Calculated properties

| Compound | Theory | Emission energy Eem [eV] |
|---|---|---|
| (Ca9Y3)(Sc8)(Si9Al3)O48:Ce garnet | ΔSCF with PBEsol | 2.433 |